Simulation summary

formula; space group; case; functional; density of states within about 0.4 eV of the Fermi level [states/eV per atom]
La8As2Te4SeS; C2/m; -; r2SCAN+SOC; 0.474
Pt₃Ni₄Ge₄; P3m1, No. 156; +2.4% uniaxial strain along [0001]; SOGGA; 0.440
CaGaSn; P63/mmc; at 3 GPa; BEEF-vdW; 0.170
ordered Sr₀.₂₅Ca₁.₇₅Ni; P1, No. 1; +3% biaxial strain in the (100) plane; HSE12s; 0.601
Ta₂IrAl₃; P6₃/mmc, No. 194; at 16 GPa; AM05; 0.490
Ge₅Te₆; R3̄m, No. 166; +2% biaxial strain in the (0001) plane, other dimensions held; TASK; 0.430
Ti₂VMoS₈; Pmm2, No. 25; -; r2SCAN+rVV10; 0.382
YLuZr₆Cu₄; I4mm, No. 107; -; HSEsol; 0.652
Ti₄CoNi₃Si₄; Pm, No. 6; -; LDA; 0.672
ordered Hf₀.₅Ti₀.₅Te₂; Imma, No. 74; -; v2-sregTM; 0.381
Ba₃PbSn₂O₉; P3̄m1, No. 164; -; optPBE-vdW; 0.318
Al₆N₃P₂As; Pmm2, No. 25; -; vdW-DF-C09; 0.142